First-principles data

amorphous Ta20.1Zr4.7Ba4.1Si2.5O68.7
functional: r2SCAN+rVV10
remark: a learned potential made the glass
density: 6.791 g cm⁻³
Young's modulus: 88.2 GPa
cation coordination number (mean): 6.01
average bond length: 2.127 angstrom
energy of formation from the elements: -3.17 eV atom⁻¹

amorphous Si66N29H5 at 2.686 g/cm³
functional: r2SCAN with HSE06's shift
remark: a learned potential made the glass; this method failed a lab check: refractive index
refractive index at 633 nm: 3.443

amorphous Zn73Sn22In5 oxide
functional: DFT (r2SCAN)
remark: a learned potential made the glass
dielectric constant κ (static): 13.9

amorphous Zr–Hf–La–O–N (16.4 at.% Zr, 12.1 at.% Hf, 10.6 at.% La, 36.5 at.% O and 24.3 at.% N)
functional: r2SCAN with HSE06's shift
remark: a learned potential made the glass
calculated optical band gap Eg from the Tauc plot: 3.30 eV
refractive index at 633 nm: 2.400

amorphous Hf24.2Al7.6Zr2.8O65.4
functional: r2SCAN with HSE06's shift
remark: a learned potential made the glass
calculated optical band gap Eg from the Tauc plot: 5.50 eV
refractive index at 633 nm: 2.034

amorphous Zn70In22Ge8 oxide
functional: r2SCAN with HSE06's shift
remark: a learned potential made the glass
refractive index at 633 nm: 2.069

amorphous Si13.3Al10P10O66.7
functional: DFT (r2SCAN)
remark: a learned potential made the glass
dielectric constant κ (static): 4.48

amorphous Zr–O–N (38.5 at.% Zr, 30.8 at.% O and 30.8 at.% N)
functional: DFT (r2SCAN)
remark: a learned potential made the glass
dielectric constant κ (static): 27.4

amorphous Hf19.6Si5.5Nb4.8Ta2.3O67.8
functional: r2SCAN+rVV10
remark: a learned potential made the glass
density: 7.326 g cm⁻³
Young's modulus: 115 GPa
cation coordination number (mean): 5.77
average bond length: 2.019 angstrom
energy of formation from the elements: -3.38 eV atom⁻¹

amorphous GeSe (atomic ratio Ge:Se = 15:85)
functional: DFT (r2SCAN)
remark: a learned potential made the glass
dielectric constant κ (static): 8.30

amorphous Hf92Lu8 oxide
functional: r2SCAN with HSE06's shift
remark: a learned potential made the glass
calculated optical band gap Eg from the Tauc plot: 5.51 eV
refractive index at 633 nm: 2.080

amorphous Al50Hf29Sc21 oxide
functional: r2SCAN with HSE06's shift
remark: a learned potential made the glass
calculated optical band gap Eg from the Tauc plot: 5.76 eV
refractive index at 633 nm: 1.905

amorphous Si43Ge5Se45S7
functional: r2SCAN with HSE06's shift
remark: a learned potential made the glass; this method failed a lab check: Tauc gap, between like materials
calculated optical band gap Eg from the Tauc plot: 1.82 eV

amorphous Zn12.4Sn12In11.6Ga4O59.9
functional: r2SCAN+rVV10
remark: a learned potential made the glass
density: 6.387 g cm⁻³
Young's modulus: 112 GPa
cation coordination number (mean): 5.29
average bond length: 2.068 angstrom
energy of formation from the elements: -1.74 eV atom⁻¹

amorphous GeAsSe (atomic ratio Ge:As:Se = 6:11:83)
functional: r2SCAN+rVV10
remark: a learned potential made the glass
density: 4.256 g cm⁻³
Young's modulus: 12.6 GPa
average coordination number: 2.23
average bond length: 2.383 angstrom
energy of formation from the elements: 0.00651 eV atom⁻¹

amorphous GeSiAsSe (atomic ratio Ge:Si:As:Se = 9:29:27:35)
functional: r2SCAN with HSE06's shift
remark: a learned potential made the glass
refractive index at 1550 nm: 2.862

amorphous Zr–Si–Al–O–N (24.5 at.% Zr, 7 at.% Si, 3.5 at.% Al, 58.5 at.% O and 6.5 at.% N)
functional: r2SCAN with HSE06's shift
remark: a learned potential made the glass
calculated optical band gap Eg from the Tauc plot: 4.10 eV
refractive index at 633 nm: 2.094

amorphous Zr76Hf15Al9 oxide
functional: DFT (r2SCAN)
remark: a learned potential made the glass
dielectric constant κ (static): 22.6

amorphous GeSbSeS (atomic ratio Ge:Sb:Se:S = 23:11:42:24)
functional: r2SCAN with HSE06's shift
remark: a learned potential made the glass
refractive index at 1550 nm: 2.467

amorphous Hf20.1La15.8O64
functional: DFT (r2SCAN)
remark: a learned potential made the glass
dielectric constant κ (static): 22.6

amorphous Zr64Y36 oxide
functional: DFT (r2SCAN)
remark: a learned potential made the glass
dielectric constant κ (static): 24.4

amorphous La20.6Ba15.6Nb4.9O58.8
functional: DFT (r2SCAN)
remark: a learned potential made the glass
dielectric constant κ (static): 20.1

amorphous Zn53Ga40In7 oxide
functional: r2SCAN with HSE06's shift
remark: a learned potential made the glass
refractive index at 633 nm: 1.980

amorphous In38Sn34W18Si10 oxide
functional: r2SCAN with HSE06's shift
remark: a learned potential made the glass
calculated optical band gap Eg from the Tauc plot: 3.43 eV
refractive index at 633 nm: 2.008

amorphous SiN1.222 (density 3.016 g/cm³)
functional: r2SCAN with HSE06's shift
remark: a learned potential made the glass; this method failed a lab check: refractive index
refractive index at 633 nm: 2.239

amorphous Zr12.4Ta9.4Nb8.5O69.7
functional: r2SCAN+rVV10
remark: a learned potential made the glass
density: 6.032 g cm⁻³
Young's modulus: 102 GPa
cation coordination number (mean): 6.03
average bond length: 2.042 angstrom
energy of formation from the elements: -3.21 eV atom⁻¹

amorphous Hf65Si19Sr16 oxide
functional: r2SCAN+rVV10
remark: a learned potential made the glass
density: 7.242 g cm⁻³
Young's modulus: 112 GPa
cation coordination number (mean): 6.08
average bond length: 2.151 angstrom
energy of formation from the elements: -3.54 eV atom⁻¹

amorphous SiN0.667 (density 2.604 g/cm³)
functional: r2SCAN+rVV10
remark: a learned potential made the glass
Young's modulus: 180 GPa
average coordination number: 3.58
average bond length: 1.958 angstrom
energy of formation from the elements: -0.618 eV atom⁻¹
calculated pressure: -3.0 GPa

amorphous B18.8K13.1Si7.9Al3.9O56.3
functional: r2SCAN+rVV10
remark: a learned potential made the glass
average bond length: 2.170 angstrom
energy of formation from the elements: -2.67 eV atom⁻¹

amorphous Ta26.3Si2.6O71.1
functional: r2SCAN+rVV10
remark: a learned potential made the glass
density: 6.945 g cm⁻³
Young's modulus: 88.5 GPa
cation coordination number (mean): 5.41
average bond length: 1.926 angstrom
energy of formation from the elements: -3.01 eV atom⁻¹

amorphous Ge12.8Ti11.9Nb7.4O67.9
functional: r2SCAN+rVV10
remark: a learned potential made the glass
density: 3.985 g cm⁻³
Young's modulus: 69.1 GPa
cation coordination number (mean): 4.84
average bond length: 1.856 angstrom
energy of formation from the elements: -2.55 eV atom⁻¹

amorphous Si20Al7.7Na6.2B4.6O61.5
functional: DFT (r2SCAN)
remark: a learned potential made the glass
dielectric constant κ (static): 5.20